{"compound": "monoclinic Tl2HgBr4 (thallium mercury bromide)", "space_group": "#12", "system": "(001) surface, 7.4 Å thick film", "method": "BEEF-vdW", "electron affinity [eV]": 3.5}
{"compound": "monoclinic SrCa5O6 (strontium calcium oxide)", "space_group": "#12", "system": "(010) surface, 15.4 Å thick film", "method": "DFT-PBEsol", "electron affinity [eV]": 1.4}
{"compound": "Nb2Te3", "space_group": "P21/m", "system": "(010) surface, 5.4 Å film", "method": "DFT (r2SCAN)", "electron affinity [eV]": 4.5}
{"compound": "rhombohedral Cd3STe3Zn(11-20)", "space_group": "#160", "system": "6.6 Å thick film", "method": "optPBE-vdW", "electron affinity [eV]": 4.1}